Computed values

Crystal	Space group	Case	Theory	Remark	Result
diamond cubic silicon	No. 227	substitutional Y atom, net spin 1 μB at charge 0 and 0 μB at charge -1	DD-r2SCAN	such values missed their lab check	structural relaxation energy of the q = 0 state from the atomic positions of the q = -1 state 0.12 eV; Huang–Rhys factor for lattice relaxation after the charge-state change -1 → 0, evaluated in charge state 0 16; effective vibrational energy ħΩ of the charge 0 state along the 0/-1 configuration coordinate 8 meV; structural relaxation energy of the q = -1 state from the atomic positions of the q = 0 state 0.16 eV; Huang–Rhys factor for lattice relaxation after the charge-state change 0 → -1, evaluated in charge state -1 16; effective vibrational energy ħΩ of the charge -1 state along the 0/-1 configuration coordinate 10 meV
Cl atom transfer from adsorbed MoCl3 to the Si-terminated (112) surface of tetragonal MoSi2, leaving MoCl2*	-	-	harmonic transition-state theory on RPBE//rev-vdW-DF2	-	log₁₀ of the forward rate constant k_f (s⁻¹) at 200 °C 10.2; log₁₀ of the forward rate constant k_f (s⁻¹) at 300 °C 10.6; log₁₀ of the forward rate constant k_f (s⁻¹) at 400 °C 10.8; base-10 logarithm of the per-site reverse rate constant in s⁻¹ at 300 °C and unit coverages 5.0
β-Si3N4(0001) with 6.0 NH2 and 6.0 NH per nm²	-	etch step (*N)2(*NH)Si(OCH3) + H2O(g) → (*N)2Si(OCH3)(OH)···*NH2 (H2O adding across the Si-N back bond (to *NH)), 1.50 nm² cell	transition-state theory on HSE06-D3(BJ)//r2SCAN+rVV10	r2SCAN+rVV10 missed its lab check on barriers	log10 of the rate of passage through the TS in s⁻¹ per free site from the gas-phase reactant at 1 Torr and 25 °C -23.6; log10 of the rate of passage through the TS in s⁻¹ per free site from the gas-phase reactant at 1 Torr and 250 °C -12.8; log10 of the rate of passage through the TS in s⁻¹ per free site from the gas-phase reactant at 1 Torr and 600 °C -7.0; log10 of the rate constant in s⁻¹ for reaction from the adsorbed state at 25 °C -20.6; log10 of the rate constant in s⁻¹ for reaction from the adsorbed state at 250 °C -6.9; log10 of the rate constant in s⁻¹ for reaction from the adsorbed state at 600 °C 0.4
PH3 on the TiN(111) surface with a full monolayer of O substituting for the next N layer	-	coverage 1.08 per nm², intact	rev-vdW-DF2	not checked against measurements; an idealized termination	adsorption energy, negative when adsorption is favourable -0.18 eV